First-principles data

* the reaction Hf(CH3)(Cp)* → Hf(Cp)* + CH3* on Si-terminated HfSi(210) (axes b < c < a): rev-vdW-DF2 (remark: this method puts whole depositions too far uphill) ΔE$_r$ (each adsorbed species calculated separately) 0.99 eV
* amorphous Ga-Zn oxide (Ga:Zn = 5:1), Ga atom (bonded to 4 O; 3.85 Å from the defect) at an O vacancy holding two H (charge +2; as one H on metal and a hydroxyl; the missing O was bonded to 2 Ga and 1 Zn; nearest metals Ga at 1.8 Å, Ga at 2.1 Å, Zn at 2.5 Å, Ga at 2.9 Å and Ga at 3.1 Å): r²SCAN (remark: such values missed their lab check; a learned potential made the glass) ⁷¹Ga quadrupolar coupling constant C_Q 32.5 MHz, η (EFG) 0.61
* wurtzite GaN [P63mc], O on N's site next to interstitial H, net spin 1 μB at charge +1 and 0 μB at charge 0, in a metastable form at charge 0: r²SCAN (remark: one charge is never the lowest (negative U); the pair isn't bound at some charges; one charge would lose its carrier to a band; from an extrapolated curve; such barriers missed their lab check, and real ones can be far lower) nonradiative electron capture barrier in the Marcus approximation, charge state +1 before capture 0.20 eV, Marcus barrier height for hole trapping at the defect with charge 0 1.16 eV
* β-Si$_3$N$_4$(0001) with NH$_2$ and NH coverages of 6.0 and 6.0 nm⁻², band of the bend of NH bonded to two Si (the 3rd highest in wavenumber of 3 such; one mode per cell) at the reacting site after the step N-H* + Si(nPr)Cl3 → N-Si(nPr)Cl2* + HCl, supercell cross-section 1.5 nm²: r2SCAN+rVV10 (remark: not checked against measurements; the product may have lower forms) out-of-plane IR intensity per cell 3.3 km/mol
* wurtzite AlN [P6$_3$mc], pair made of Be replacing Al and Hf replacing Al, charge -1, spin 1/2, about C1 symmetry, nucleus: Al with 4 N at 1.87 to 1.90 Å, 5.41 Å from the atom with the most spin: DD-PBE0 on HSE06 geometries (remark: the isotropic part lacks core polarization) isotropic ²⁷Al HFCC 20.1 MHz, b(²⁷Al) = (A$_∥$ − A$_{iso}$)/2 0.95 MHz
* the reaction MoCl5* → MoCl4* + Cl* on Mo(321) precovered with 10.8 H per nm², 1.11 nm² cell: RPBE//rev-vdW-DF2 (remark: the saddle has no imaginary mode on a rigid slab; the layer rearranges into a higher form than its reference, and a lower one may exist; any barrier to entering the layer is left out; further bonds break past the saddle) E$_a$,app (from the gas-phase reactant) -2.69 eV
* the aqueous cleavage of the Si-O bond of Si(OH)3-OB(OH)3⁻ (a cluster model of borosilicate glass) by two HF, 3 further explicit waters, etchant at 1 mol/L, its parts already together, associative path: LC-ωPBE-D3(BJ)/SMD//B3LYP-D4 (remark: this method missed its lab check) Gibbs free energy of the product complex relative to the separated reactants at 25 °C -14.9 kJ/mol
* tetragonal SrTiO3 [I4/mcm], Cr on Ti's site, charge +1, spin 1/2, about C1 symmetry, nucleus: O with 1 Cr at 1.76 Å, 1 Ti at 2.26 Å and 3 Sr at 2.60 to 2.80 Å, 1.76 Å from the atom with the most spin: HSE (remark: some of the distortion may be the host's own) ¹⁷O principal hyperfine coupling constant (smallest in magnitude) -2.10 MHz, principal component of A(¹⁷O) with the second-largest magnitude 10.2 MHz, ¹⁷O principal hyperfine coupling constant (largest in magnitude) 11.3 MHz, core contribution to the ¹⁷O Fermi contact term -11.2 MHz
* bare W(100) surface, one impact of a neutral 25 eV He atom, incidence ⊥ surface, two top-layer W atoms 1.16 and 1.63 Å off the incident axis, slab T = 0 K, depth from the top host atom (+ below, − above): r2SCAN molecular dynamics (remark: one trajectory, not a mean) depth z of the projectile 400 fs into the simulation 3.47 Å
* substitutional Nb at the Mo site 5.0 Å below the Si-terminated (112) surface of tetragonal MoSi$_2$: r2SCAN+rVV10 on rescaled rev-vdW-DF2 geometries (remark: the same calculation in rev-vdW-DF2 missed its lab check on pure metals) E$_{sub}$ (Nb replacing Mo, solid Nb and Mo as references) 0.31 eV
* 2H-WSe2 [P63/mmc], vacancy of W next to interstitial H, 2H polytype, at the measured lattice, charge -2, Cs but nearly C2v symmetry, local vibrational mode: the 2nd highest of 3, an asymmetric W-H-W stretch: r²SCAN kinetic energy distribution (KED) fraction for the H atom in the defect 1, angle of the mode eigenvector to the crystallographic c axis at the defect's hydrogen atom 90 °
* reaction Ru(EtCp)2* + O* → Ru(EtCp)* + cyclo[C(CH2CH3)CHCH(O)CHCH]* on Ru(10-11): r2SCAN+rVV10//rev-vdW-DF2 (remark: the same calculation in rev-vdW-DF2 missed its lab check; only an estimate, as no saddle converged) E$_{TS}$ − E$_{IS}$, with the reactants adsorbed separately as the initial state 1.76 eV
* bond cleavage in N$_2$H$_4$* yielding NH$_2$NH* and H* on the (111) facet of Rh after preadsorption of 1.9 C5H4Et per nm², cell cross-section 1.57 nm^2: rev-vdW-DF2 stretched N-H bond length in the TS geometry (bond breaking) 1.54 Å, absolute value of the transition-state imaginary frequency, frozen slab 844 1/cm, net adsorbate charge at the transition state from Bader analysis -0.07 e, zero-point energy correction to the forward activation energy -0.22 eV
* polar orthorhombic (Pca21) Hf0.5Zr0.5O2, clamped to the polar phase's (011) plane at -3% biaxial strain, in its own lowest orientation, one quasi-random Hf16Zr16O64 cell: r2SCAN+rVV10 effective coordination number of Hf 6.8, average bond distance of Hf to its bonded neighbors 2.113 Å, effective coordination number of Zr 6.8, average bond distance of Zr to its bonded neighbors 2.126 Å, effective coordination number of O 3.4, average bond distance of O to its bonded neighbors 2.118 Å
* Ti substituting for Mo at the coincidence interface of tetragonal MoSi$_2$(110) with N-terminated TiN(111), solute at its lowest-energy site, one per 0.71 nm², with TiN strained 0.9% and 0.6% to fit a 4:9 surface-cell match at 0.1° rotation: r²SCAN (remark: an idealized interface, with no sites tried inside the TiN) solute-to-nearest-N distance for the Ti solute 2.08 Å, solute-to-nearest-Si distance for the Ti solute 2.49 Å, closest Ti-Ti separation at the solute atom 2.72 Å, net atomic charge of the Ti solute (Bader) 1.59 e, Hirshfeld-projected local moment on the Ti impurity atom 0.00 μ_B, site volume of the Ti solute from Voronoi tessellation 13.3 Å^3
* beta-Ga2O3 [C2/m], S on O's site next to a vacancy of O, on the O site with 3 Ga neighbours at a mean 1.91 Å and the O site with 3 Ga neighbours at a mean 1.91 Å, net spin 0 μB at charge +2 and 1 μB at charge +1, in a metastable form at charge +2: DD-r2SCAN (remark: one charge is never the lowest (negative U); one vibration describes it poorly; the host also self-traps holes; such values missed their lab check) emission FWHM at 0 K for hole capture in charge state +1 0.48 eV
* Si$_{0.5}$Ge$_{0.5}$(100) slab with one Si-bound OH and one Ge-bound H per dimer, alternating between the two sides of the row, C atom (bonded to 3 H and N; one of 8 alike) of intact adsorbed Hf(NMe2)4, 0.82 nm⁻² coverage: PBEsol ΔSCF on r2SCAN+rVV10 geometries (remark: not checked against measurements; one random arrangement of the alloy; at best metastable, as a reacted form is lower) C 1s core-level shift (CLS) vs. C bonded to 3 H and N in gas-phase TDMAH, averaged over 8 such atoms -0.53 eV
* a-HfO$_2$-coated a-InGa$_3$Zn$_2$O$_8$, O atom (bonded to 1 Ga at 2.00 Å and 3 Hf at 2.10 to 2.31 Å; 2.4 Å from the defect's centre; 1.5 Å into the amorphous HfO2 from the interface) at an O vacancy (charge 0; 2.0 Å into the amorphous HfO2 from the interface) in a stack: HSE06 ΔSCF (remark: atoms' shifts narrowly missed their lab check; one small model of the interface; this charge may be bound only by the small cell) O 1s chemical shift relative to the same atom in the absence of the defect -0.06 eV
* CH$_3$F(ads) → CH$_3$(ads) + F(ads) on NiSi(010) (Ni/Si termination, b < a < c): harmonic transition-state theory on optB88-vdW//rev-vdW-DF2 (remark: the same calculation in rev-vdW-DF2 missed its lab check on barriers; a structure isn't fully relaxed) log10 k$_{fwd}$ (s⁻¹) at 200 °C 7.7, log10 k$_{fwd}$ (s⁻¹) at 300 °C 8.5, log10 k$_{fwd}$ (s⁻¹) at 400 °C 9.1, log10 of the backward rate constant in site⁻¹ s⁻¹ at 300 °C and unit coverages -13.6, log10 of the probability of reaction per surface impingement from the gas at 300 °C -3.6
* the aqueous cleavage of the Ge-Ge bond of GeH2(GeH3)-GeH3 (a cluster model of germanium) by HF2⁻, 4 further explicit waters, etchant at 1 mol/L, direct path with no adduct: ωB97M-V/C-PCM//B3LYP-D4 (remark: this method missed its lab check; the change with temperature is unreliable; rough, as its top isn't a saddle; ωB97M-V's barriers for Ge and SiGe are far above those from measured etch rates) log₁₀(k$_{TST}$/s⁻¹) per bond (80 °C, [etchant] = 1 M) -9.8
* the reaction Al(N(CH3)2)(dmap)* → Al(N(CH3)2)* + dmap* on Al-terminated Ni2Al3(10-11), dmap: 1-dimethylamino-2-propoxide: rev-vdW-DF2 stretched Al-O bond length in the TS geometry (bond breaking) 2.69 Å, absolute value of the transition-state imaginary frequency, frozen slab 72 1/cm, net adsorbate charge at the transition state from Bader analysis -1.35 e, zero-point energy correction to the forward activation energy -0.04 eV
* Ir [Fm-3m], cleavage fracture on a (111) plane decorated with Nb_Ir substitutional defects, Nb coverage 3.91 atoms nm⁻² or 1 per 4 primitive 1×1 cells, no net cell charge, cleavage through a 2.22 Å interlayer gap: r²SCAN (remark: not checked against measurements) relaxed W$_{sep}$ (total for the two surfaces) 5.18 J/m2
* bare monoclinic HfO2(-111), C atom (in C11H10Co2O5; bonded to 2 C and 2 Co) of the adsorbed product of the step CCTBA → CO* + C11H10Co2O5* (CCTBA dissociates at its Co-C bond), coverage 0.76 per nm²: HSE06 ΔSCF on r2SCAN+rVV10 geometries (remark: not checked against measurements; the product may have lower forms) core-level C 1s binding-energy shift (relative to C bonded to 2 C and 2 Co in gaseous CCTBA) -0.63 eV
* wurtzite ZnO, pair made of In replacing Zn and an O vacancy, N↑ − N↓ equivalent to 0 μB at q = +3 and 1 μB at q = +2, higher-lying local minimum at q = +2: DD-r2SCAN (remark: one charge is never the lowest (negative U); the pair isn't bound at some charges; from an extrapolated curve; such values missed their lab check) ΔE$_{rel}$ at q = +2, initial geometry q = +3 1.31 eV